Simulation summary

According to DFT-r2SCAN, the (110) facet of Al1 Cu2 Ta1 in P4/mmm (6.1 Å thick layer) (remark: doubtful) has a D(E) averaged from about 0.2 eV below to about 0.2 eV above EF of 0.587 states/eV per atom. According to PBEsol+D3, Ag2Au2Sn in Cm has a D(E) averaged from about 0.4 eV below to about 0.4 eV above EF of 0.283 states/eV per atom.